Computed values

## reaction Al(iPr-amd)I* → AlI* + iPr-amd* on Al/Cu-terminated η2-CuAl(001) (axes b < c < a), iPr-amd: N,N'-diisopropylacetamidinate
harmonic transition-state theory on r2SCAN+rVV10//rev-vdW-DF2 results
remark: the same calculation in rev-vdW-DF2 missed its lab check on barriers
log10 of the rate constant of the forward reaction in s⁻¹ at 200 °C: 0.1
log10 of the rate constant of the forward reaction in s⁻¹ at 300 °C: 2.6
log10 of the rate constant of the forward reaction in s⁻¹ at 400 °C: 4.4
log10 of the reverse reaction rate per site in s⁻¹ at unit coverages and 300 °C: 3.9

## gaseous GeMe3(NEt2), name: (diethylamino)trimethylgermane
binary-encounter-Bethe (BEB) theory on G0W0 levels//ωB97X-D3(BJ) results
remark: not checked against measurements
electron collisional ionisation rate coefficient in a Maxwellian plasma with kT_e = 2 eV: 8e-16 m³/s
electron collisional ionisation rate coefficient in a Maxwellian plasma with kT_e = 3 eV: 6e-15 m³/s
electron collisional ionisation rate coefficient in a Maxwellian plasma with kT_e = 5 eV: 3.8e-14 m³/s
electron collisional ionisation rate coefficient in a Maxwellian plasma with kT_e = 10 eV: 2e-13 m³/s

## Ta_W defect in freestanding single-layer 2H-WS₂ at +2% biaxial strain
HSE results
remark: such sites, shapes and spins missed their lab check
net spin polarization N_↑ − N_↓ in the -1 charge state: 0.0 μB
distance from Ta to the nearest S atom, charge state q = -1: 2.45 angstrom
q_Bader(Ta), charge state -1: 1.88 e

## LaF₃(0001), ligand transfer F* + Zn(CH3)2 → CH3* + ZnF(CH3), which hands CH3 to a top La atom (originally bonded to 9 F), 1.33 nm² surface cell
r2SCAN+rVV10 results
remark: this method missed its lab check on barriers; a lower path may exist; the ligand ends on another atom
overall activation barrier including product desorption (maximum energy increase from any state to a subsequent one): 2.63 eV

## reaction Ir(Me-amd)(CO)2* → Ir(Me-amd)(CO)* + CO* on Ir(111) precovered with 6.2 CH3 per nm², 1.61 nm² cell, Me-amd: N,N'-dimethylacetamidinate
RPBE//rev-vdW-DF2 results
remark: the reactant is unbound in this method, so this means little
E_a from the adsorbed reactant: 0.26 eV

## Al₂SiO₅ layer on the (0001) surface of GaN, N atom (bonded to 1 Ge at 1.90 Å and 3 Ga at 1.98 to 2.00 Å; bonded to the added Ge; 1.5 Å into the GaN from the interface at the Ga face (0001) of GaN) at a Ga dangling bond (backed by three N) with Ge in place of the Ga (charge +1; spin moment 1 μB; 0.9 Å into the GaN from the interface at the Ga face (0001) of GaN) in a stack
PBEsol ΔSCF on HSE06 geometries results
remark: atoms' shifts narrowly missed their lab check; one small model of the interface
N 1s initial-state shift with respect to the average binding energy in the interior of the GaN without the defect: 0.88 eV
final-state contribution to the N 1s binding-energy shift relative to the mean line inside defect-free GaN: -0.09 eV

## the aqueous cleavage of the Ga-O bond of Ga(OH)F(H2O)-OGa(OH)2(H2O) (a cluster model of Ga2O3) by H2O2 (keeping its O-O bond), 3 further explicit waters, etchant at 1 mol/L, a path on which the metal first binds the new group
ωB97M-V/C-PCM//B3LYP-D4 results
remark: this method missed its lab check; includes the metal's uptake of water; the metal may hold too few waters; forms with a further bridge, which can be much lower, were left out
Gibbs free energy of the product complex relative to the separated reactants at 25 °C: -3.0 kJ/mol

## zinc-blende gallium phosphide, Rh dopant on a Ga site, dopant-favourable growth limit, (Δμ_Rh, Δμ_Ga) = (-1.01, -0.45) eV with respect to the elements
r2SCAN with HSE06 band edges results
remark: not checked against measurements
formation energy with the Fermi level at midgap: 2.13 eV

## bare (111) slab of bixbyite-phase Y₂O₃, Hf atom (in Cl3Hf; bonded to 3 Cl, and to 3 O of the surface) of reacted HfCl4 (split into Cl3Hf (on O and Y) and Cl (on Y)), adsorption density 0.52 nm⁻²
r2SCAN ΔSCF on r2SCAN+rVV10 geometries results
remark: its lab check passed, but had no case like this; its calibration, in a metal, may not carry over; other products may be lower; less sure for a transition metal in a compound
binding energy E_b of the hafnium 4f7/2 level with respect to the vacuum level of the surface without adsorbates (calibrated to one measured line): 20.94 eV

## bare diamond(100), with symmetric dimers (2×1), surface C atom (bonded to 3 C, and to B of the adsorbate; 0.1 Å above the adsorbate-free surface's top heavy atom) beside reacted BCl3 (split into BCl2 (on C) and Cl (on C)), coverage 0.99 per nm²
r2SCAN on r2SCAN+rVV10 geometries results
remark: other products may be lower
net Bader charge of the carbon atom in the ground state: -0.59 e
net Bader charge of the core-ionized carbon atom, core-hole charge included: -1.23 e

## prereactive complex in the gas-phase abstraction reaction of Nb(CH₃O)₅ with NH₂ forming Nb(CH₃O)₄(HCHO) and NH₃, multiplicity = 2
ωB97X-D3(BJ) results
d(C–H) for the bond broken by the reaction: 1.11 angstrom
carbon-hydrogen bond order from Mayer analysis for the bond that the reaction breaks: 0.97
distance between the N and H atoms that become bonded in the reaction: 3.00 angstrom
Mayer bond index of the N-H bond that the reaction creates: 0.00

## cubic boron arsenide (F4̄3m, no. 216), Au interstitial, minimum-energy geometry along the jump path
HSE results
remark: not checked against measurements
minimum eigenvalue of the elastic dipole tensor P(q = +1), electron chemical potential at the VBM (positive for a defect that expands the host): 16.9 eV
second-largest principal value of the elastic dipole tensor P_ij at q = +1 with the Fermi level at the valence band edge (positive sign for expansion): 20.8 eV
P_1 in the +1 charge state for E_F = E_v (elastic dipole principal values ordered P_1 ≥ P_2 ≥ P_3, positive for dilatation of the crystal): 34.9 eV